H<sub>3</sub>O⁺-assisted cleavage of the Ge–Si bond by HF in water for the Ge(SiH<sub>3</sub>)(OH)<sub>2</sub>-SiH<sub>3</sub> cluster model of SiGe, associative reaction path, 1 M etchant as a preformed complex, 3 added explicit waters
functional: ωB97M-V/C-PCM//B3LYP-D4
remark: this method missed its lab check; in ωB97M-V/SMD it lies below a neighboring minimum, so is no barrier from that side
free energy of the second transition state (Ge–Si bond breaking and hydrogen transfer) with respect to the isolated reactants at 25 °C: 173.7 kJ/mol
ΔG(separated reactants → TS3) at 25 °C with 2 H transfers in TS3: 171.5 kJ/mol

Si–O bond-breaking step in the wet etching of SiO<sub>2</sub> (modeled by the Si(OSiH<sub>3</sub>)(OH)<sub>2</sub>-OSiH<sub>3</sub> cluster) by aqueous HF with HCl, associative reaction path, 1 M etchant as a preformed complex, 3 added explicit waters
functional: ωB97M-V/C-PCM//B3LYP-D4
remark: this method missed its lab check; in ωB97M-V/SMD it lies below a neighboring minimum, so is no barrier from that side
Gibbs free energy of the second transition state (H transfer) relative to the separated reactants at 25 °C: 35.8 kJ/mol
Gibbs energy ΔG of transition state 3 (hydrogen transfer step) with respect to infinitely separated reactants at 25 °C: 34.5 kJ/mol

Zn-O bond-breaking step in the etching of In, Ga, Zn or Sn oxide (e.g. IGZO or ITO, modeled by the Zn(OH)(H<sub>2</sub>O)<sub>2</sub>-OZn(OH)(H<sub>2</sub>O)<sub>2</sub> cluster) by aqueous H<sub>2</sub>PO<sub>4</sub>⁻, 3 additional explicit water molecules, 1 M etchant, pathway in which the metal first binds the incoming group
functional: ωB97M-V/SMD//B3LYP-D4
remark: this method missed its lab check; no saddle was found, so a constrained structure stands in for it; includes the metal's uptake of water; the metal may hold too few waters; forms with a further bridge, which can be much lower, were left out
Gibbs free energy change ΔG on going from the separated reactants to the second TS (Zn–O bond formation) at 25 °C: -19.7 kJ/mol

HF-mediated Si–O bond cleavage of Si(OH)<sub>2</sub>F-OH in water, explicit solvation by 3 further H2O, 1 mol dm⁻³ etchant, by an associative mechanism
functional: ωB97M-V/C-PCM//B3LYP-D4
remark: this method missed its lab check; in ωB97M-V/SMD it lies below a neighboring minimum, so is no barrier from that side
Gibbs free energy of the second transition state (H transfer) relative to the separated reactants at 25 °C: 25.6 kJ/mol

HF-mediated Si–O bond cleavage of Si(OH)<sub>3</sub>-OH in water, explicit solvation by 2 further H2O, 1 mol dm⁻³ etchant, by an associative mechanism
functional: LC-ωPBE-D3(BJ)/SMD//B3LYP-D4
remark: this method missed its lab check; in ωB97M-V/SMD it lies below a neighboring minimum, so is no barrier from that side
ΔG(separated reactants → TS2) at 25 °C with 2 H transfers in TS2: 53.1 kJ/mol

hydrolysis of the In–P bond in the InP cluster model In(OH)<sub>2</sub>(H<sub>2</sub>O)-PH<sub>2</sub> by H2O in aqueous solution, 1 further explicit water, in pure water, hydrolysis
functional: DLPNO-CCSD(T)/CBS//B3LYP-D4 plus ωB97M-V/SMD solvation
remark: this method missed its lab check; in ωB97M-V/SMD it lies below a neighboring minimum, so is no barrier from that side; includes the metal's uptake of water; the metal may hold too few waters
Gibbs free energy of TS2 (In–P bond cleavage) relative to the separated reactants at 25 °C: 50.3 kJ/mol

the aqueous cleavage of the Si-O bond of Si(NHSiH3)(OSiH3)(OH)-OSiH3 (a cluster model of silicon oxynitride) by H3PO4, 3 further explicit waters, etchant at 1 mol/L, associative path
functional: r2SCAN-D4/SMD//B3LYP-D4
remark: this method missed its lab check; in ωB97M-V/SMD it lies below a neighboring minimum, so is no barrier from that side
ΔG(separated reactants → TS2) at 25 °C with 2 H transfers in TS2: 45.5 kJ/mol

Si-N cleavage reaction in the SiN_x wet etch by aqueous HF (model cluster Si(NH<sub>2</sub>)<sub>3</sub>-NHSi(NH<sub>2</sub>)<sub>3</sub>), explicit solvation by 3 further H2O, 1 mol dm⁻³ etchant, by an associative mechanism
functional: LC-ωPBE-D3(BJ)/SMD//B3LYP-D4
remark: this method missed its lab check; in ωB97M-V/SMD it lies below a neighboring minimum, so is no barrier from that side
Gibbs free energy of the second transition state (H transfer) relative to the separated reactants at 25 °C: -16.9 kJ/mol

the aqueous cleavage of the P-O bond of PO(OH)2-OPO(OH)2 (a cluster model of phosphosilicate glass) by HF, 3 further explicit waters, etchant at 1 mol/L, associative path
functional: PBE0-D3(BJ)/SMD//B3LYP-D4
remark: this method missed its lab check; in ωB97M-V/SMD it lies below a neighboring minimum, so is no barrier from that side
Gibbs free energy of the second transition state (H transfer) relative to the separated reactants at 25 °C: 26.3 kJ/mol

hydrolytic cleavage of the gallium–arsenic bond of the GaAs model compound Ga(OH)<sub>2</sub>(H<sub>2</sub>O)-AsH<sub>2</sub> by H<sub>3</sub>O⁺ in aqueous acid, 6 additional explicit water molecules, 1 M etchant, hydrolysis
functional: LC-ωPBE-D3(BJ)/SMD//B3LYP-D4
remark: this method missed its lab check; in ωB97M-V/SMD it lies below a neighboring minimum, so is no barrier from that side; includes the metal's uptake of water; the metal may hold too few waters
Gibbs free energy of TS2 (Ga–As bond cleavage) relative to the separated reactants at 25 °C: -4.4 kJ/mol

the aqueous cleavage of the Al-Sb bond of Al(OH)2(H2O)-SbH2 (a cluster model of AlSb) by acid hydrolysis with H3O⁺, 3 further explicit waters, etchant at 1 mol/L, hydrolysis
functional: PBE0-D3(BJ)/SMD//B3LYP-D4
remark: this method missed its lab check; in ωB97M-V/SMD it lies below a neighboring minimum, so is no barrier from that side; includes the metal's uptake of water; the metal may hold too few waters
Gibbs free energy of the second transition state (H transfer) relative to the separated reactants at 25 °C: -0.8 kJ/mol

the aqueous cleavage of the Si-Si bond of Si(OH)3-SiH3 (a cluster model of silicon) by OH⁻, no further explicit waters, etchant at 1 mol/L, associative path
functional: LC-ωPBE-D3(BJ)/SMD//B3LYP-D4
remark: this method missed its lab check; in ωB97M-V/SMD it lies below a neighboring minimum, so is no barrier from that side; with so few waters the separated reactants lie too high, so the etchant seems too reactive
free energy of the second transition state (Si–Si bond breaking) with respect to the isolated reactants at 25 °C: -27.2 kJ/mol

solution-phase oxidation by HO<sub>2</sub>⁻ of the Si–Sn linkage in Si(OH)<sub>3</sub>–SnH<sub>3</sub> (a cluster mimicking SiGeSn, with water as solvent), multistep oxidation in 1 M etchant with 3 extra explicit solvent waters
functional: ωB97M-V/C-PCM//B3LYP-D4
remark: this method missed its lab check; in ωB97M-V/SMD it lies below a neighboring minimum, so is no barrier from that side
Gibbs free energy of TS2 (Sn–O bond formation, Si–Sn and O–O bond cleavage, H transfer) relative to the separated reactants at 25 °C: -17.5 kJ/mol

ethylenediamine-promoted Si–O bond hydrolysis of the SiO<sub>2</sub> cluster model Si(OSiH<sub>3</sub>)<sub>2</sub>F-OSiH<sub>3</sub> in water, explicit solvation by 3 further H2O, 1 mol dm⁻³ etchant, by an associative mechanism
functional: r2SCAN-D4/SMD//B3LYP-D4
remark: this method missed its lab check; in ωB97M-V/SMD it lies below a neighboring minimum, so is no barrier from that side
Gibbs free energy of the second transition state (H transfer) relative to the separated reactants at 25 °C: -1.7 kJ/mol

aqueous cleavage of the Ge-S bond of Ge(OH)3-SGeH3 (a cluster model of sulfur-passivated germanium) by HCl, associative reaction path, 1 M etchant as a preformed complex, 3 added explicit waters
functional: r2SCAN-D4/SMD//B3LYP-D4
remark: this method missed its lab check; in ωB97M-V/SMD it lies below a neighboring minimum, so is no barrier from that side
Gibbs free energy of TS2 (Ge–S bond cleavage) relative to the separated reactants at 25 °C: 72.2 kJ/mol

the aqueous cleavage of the Si-N bond of Si(NH2)3-N(SiH3)2 (a cluster model of silicon nitride) by water, 3 further explicit waters, in pure water, associative path
functional: DLPNO-CCSD(T)/CBS//B3LYP-D4 plus ωB97M-V/SMD solvation
remark: this method missed its lab check; in ωB97M-V/SMD it lies below a neighboring minimum, so is no barrier from that side
Gibbs free energy of the second transition state (H transfer) relative to the separated reactants at 25 °C: 60.9 kJ/mol

the aqueous cleavage of the Si-Ge bond of SiH2F-GeH3 (a cluster model of SiGe) by F⁻, 3 further explicit waters, etchant at 1 mol/L, associative path
functional: ωB97M-V/SMD//B3LYP-D4
remark: this method missed its lab check; in ωB97M-V/SMD it lies below a neighboring minimum, so is no barrier from that side
Gibbs free energy change ΔG on going from the separated reactants to the second TS (Si–O bond formation) at 25 °C: 40.9 kJ/mol

OH⁻-induced Si–Si bond breaking in water at a Si(OH)<sub>2</sub>-Si edge position of the H-passivated Si10 cage mimicking Si(100), explicit solvation by 3 further H2O, 1 mol dm⁻³ etchant, by an associative mechanism
functional: LC-ωPBE-D3(BJ)/SMD//B3LYP-D4
remark: this method missed its lab check; in ωB97M-V/SMD it lies below a neighboring minimum, so is no barrier from that side
free energy of the second transition state (Si–Si bond breaking) with respect to the isolated reactants at 25 °C: 19.3 kJ/mol

cleavage of the Ge–O bond by H<sub>2</sub>O<sub>2</sub> (O–O bond retained) in water for the GeF<sub>3</sub>-OGe(OH)<sub>3</sub> cluster model of GeO<sub>2</sub>, explicit solvation by 3 further H2O, 1 mol dm⁻³ etchant, by an associative mechanism
functional: ωB97M-V/C-PCM//B3LYP-D4
remark: this method missed its lab check; in ωB97M-V/SMD it lies below a neighboring minimum, so is no barrier from that side
Gibbs free energy of the second transition state (H transfer) relative to the separated reactants at 25 °C: -1.2 kJ/mol
ΔG(TS4) vs. separated reactants (H transfer, 25 °C): -7.5 kJ/mol
G(TS5) − G(separated reactants) for H transfer at 25 °C: -9.9 kJ/mol

aqueous cleavage of the Si-O bond of SiH-O at a corner of the cage Si4O6, whose other corners bear H (a cluster model of hydrogen silsesquioxane) by HF with H3O⁺, associative reaction path, 1 M etchant as a preformed complex, 3 added explicit waters
functional: r2SCAN-D4/SMD//B3LYP-D4
remark: this method missed its lab check; in ωB97M-V/SMD it lies below a neighboring minimum, so is no barrier from that side
Gibbs energy change from the separated reactants to transition state 2 (Si–O bond scission accompanied by 2 hydrogen transfers) at 25 °C: 28.6 kJ/mol

the aqueous cleavage of the Si-Si bond of Si(OH)-Si at a corner of a ten-atom cage cut from silicon and capped with H, as on a (111) face (a cluster model of silicon) by F⁻, 3 further explicit waters, etchant at 1 mol/L, associative path
functional: PBE0-D3(BJ)/SMD//B3LYP-D4
remark: this method missed its lab check; no saddle was found, so a constrained structure stands in for it
free energy of the second transition state (Si–Si bond breaking) with respect to the isolated reactants at 25 °C: 66.9 kJ/mol

hydrolysis of the Ga–As bond in the GaAs cluster model Ga(OH)<sub>2</sub>(H<sub>2</sub>O)-AsH<sub>2</sub> by H2O in aqueous solution, hydrolytic cleavage in neat water with 6 additional explicit waters
functional: ωB97M-V/C-PCM//B3LYP-D4
remark: this method missed its lab check; in ωB97M-V/SMD it lies below a neighboring minimum, so is no barrier from that side; includes the metal's uptake of water; the metal may hold too few waters
Gibbs free energy of TS2 (Ga–As bond cleavage) relative to the separated reactants at 25 °C: 6.7 kJ/mol

aqueous etch step in which acetic acid breaks the Si-O bond of the SiO<sub>2</sub> model cluster Si(OSiH<sub>3</sub>)(OH)<sub>2</sub>-OSiH<sub>3</sub>, explicit solvation by 3 further H2O, 1 mol dm⁻³ etchant, by an associative mechanism
functional: LC-ωPBE-D3(BJ)/SMD//B3LYP-D4
remark: this method missed its lab check; in ωB97M-V/SMD it lies below a neighboring minimum, so is no barrier from that side
Gibbs free energy of the second transition state (H transfer) relative to the separated reactants at 25 °C: 70.1 kJ/mol

aqueous-phase Si–H bond scission by H2O with HF assistance in the Si model cluster Si(SiH<sub>3</sub>)<sub>3</sub>-H, explicit solvation by 3 further H2O, 1 mol dm⁻³ etchant, by an associative mechanism
functional: LC-ωPBE-D3(BJ)/SMD//B3LYP-D4
remark: this method missed its lab check; in ωB97M-V/SMD it lies below a neighboring minimum, so is no barrier from that side
relative Gibbs energy of TS2 (Si-H cleavage and H transfer, 25 °C, separated reactants = 0): 126.8 kJ/mol